Simulation summary

Compound, Space group, Theory, K0 [GPa]
tetragonal HfTaSe, "P4/nmm, #129", r2SCAN+D4, 70
rhombohedral ZnInAsTe, "R3m, #160", r²SCAN, 53
orthorhombic SrCu₂Al₃, "Cmcm, #63", r²SCAN, 77
monoclinic LaMn₁₆Rh₁₅Si₁₆, "Cm, #8", r²SCAN, 140